Calculated properties

## monoclinic Nb2SiTe4 (0 0 1) surface (P21/c, no. 14), terminated by 2 Te over Nb2Si, from the bulk band edges
DFT-HSE06 results
ionisation energy: 4.56 eV

## orthorhombic Tm(SeO3)Cl (1 0 1) surface (Pnma, no. 62), terminated by O (out of SeO) over Se (out of SeO) and Cl, from the bulk band edges
DFT-HSE06 results
remark: 4f levels left out
ionisation energy: 8.66 eV

## rutile SnO2 (P42/mnm), Cr on Sn's site, in the growth that favours it most
r2SCAN with HSE06 band edges results
energy of formation for net charge +2 with the electron chemical potential at the VBM: -0.55 eV
energy of formation for net charge +1 with the electron chemical potential at the VBM: -0.39 eV
energy of formation for net charge 0 with the electron chemical potential at the VBM: 0.76 eV
energy of formation for net charge -1 with the electron chemical potential at the VBM: 2.97 eV

## tetragonal MgIn2SnAs4 (I-42m, no. 121), V_Mg center, in the growth that favours it most
r2SCAN+rVV10 with HSE06 band edges results
remark: further charges may be stable
energy of defect formation with the Fermi level at the gap centre: 2.04 eV

## Ta2CrB2 (P4/mbm), (100) surface, ending in B over Ta
DFT-r2SCAN results
work function Φ: 4.25 eV

## tetragonal MnPd4 (1 1 0) surface (I4/m, no. 87), terminated by a half layer of Mn over Pd
DFT-r2SCAN results
mean in-plane tensile surface stress: 1.4 N/m

## V7Al45 (C2/m), (100) surface, ending in half a plane of V over Al
DFT-r2SCAN results
surface energy σ: 1.49 J/m2

## Zr6ZnBi2 (P-62m)
DFT-r2SCAN results
heat of formation: -0.41 eV per atom

## β-Si3N4 (P63/m, no. 176), C_N center, site 2c at 1/3 2/3 0.25
r2SCAN with HSE06 band edges results
charge-state transition level (+1/0) referenced to the VBM: 0.94 eV
charge-state transition level (+1/0) under the CBM: 4.83 eV
charge-state transition level (0/-1) referenced to the VBM: 2.64 eV
charge-state transition level (0/-1) under the CBM: 3.13 eV

## wurtzite ZnO (P63mc), Au on Zn's site
r2SCAN with HSE06 band edges results
E_ZPL (hole capture, initial charge -1): 1.64 eV
relaxation energy for hole capture in charge state -1: 0.47 eV
mean energy of the phonons coupled to hole capture by a centre of charge -1: 45 meV
classical hole capture barrier (q = -1): 0.75 eV
peak emission energy Eem for hole capture at charge -1 (if radiative): 1.18 eV
luminescence band width at 300 K for capture of a hole by the defect with charge -1: 0.41 eV

## 4H-SiC (P63mc), N on C's site next to a vacancy of Si
DFT-HSE06 results
remark: N_C–v_Si can rearrange into a lower defect; v_Si can rearrange into a lower defect
Eb for Fermi energy at the valence band edge (> 0 is attractive): 0.48 eV
Eb for Fermi energy at mid-gap (> 0 is attractive): 1.86 eV
Eb for neutral defects (> 0 is attractive): 3.59 eV

## NdCuS2 (P21/c), interstitial S, in the growth that favours it most
r2SCAN with HSE06 band edges results
remark: further charges may be stable
energy of defect formation with the Fermi level at the gap centre: 1.51 eV